{"compound": "ordered Sn1.5Ge0.5C", "space_group": "C2221, No. 20", "method": "PBE", "enthalpy of formation [eV/atom]": 0.68}
{"compound": "ordered W0.5Mo0.5IrO4", "space_group": "Pmmm, No. 47", "method": "PBE", "enthalpy of formation [eV/atom]": -1.35}
{"compound": "WNb2CN2", "space_group": "P-6m2", "method": "PBE", "remark": "doubtful: it includes the strain energy of another functional's geometry", "enthalpy of formation [eV/atom]": -0.62}
{"compound": "ordered Hf1.5Ti1.5C2", "space_group": "P3m1, No. 156", "method": "r²SCAN", "enthalpy of formation [eV/atom]": -0.85}
{"compound": "gamma-In2Se3", "space_group": "P61, No. 169", "method": "r²SCAN", "remark": "doubtful: it includes the strain energy of another functional's geometry", "enthalpy of formation [eV/atom]": -0.69, "expt.": "In2Se3 (phase not stated): formation enthalpy = -82 kcal/mol, or -0.711 eV/atom (298 K)"}
{"compound": "BaB2SnO6", "space_group": "R-3", "method": "WC", "enthalpy of formation [eV/atom]": -2.44}
{"compound": "ZrGeO4", "space_group": "P4/nbm, No. 125", "method": "PBEsol", "enthalpy of formation [eV/atom]": -2.63}
{"compound": "Hf5TiN6 (hafnium titanium nitride)", "space_group": "P4/mmm, No. 123", "method": "MACE-MPA-0 (machine-learned potential)", "enthalpy of formation [eV/atom]": -1.80}
{"compound": "TiWCN", "space_group": "R3m", "method": "r²SCAN", "enthalpy of formation [eV/atom]": -0.80}
{"compound": "Li5PH2", "space_group": "P4/mmm, No. 123", "method": "PET-OMat-S+D3(BJ) (machine-learned potential)", "enthalpy of formation [eV/atom]": -0.51}
{"compound": "RbLiO (rubidium lithium oxide)", "space_group": "P63/mmc, No. 194", "method": "SCAN", "enthalpy of formation [eV/atom]": -1.48}
{"compound": "WHf2ZrS5Se3", "space_group": "Pm", "method": "MACE-MPA-0 (machine-learned potential)", "remark": "doubtful: it includes the strain energy of another functional's geometry", "enthalpy of formation [eV/atom]": -1.12}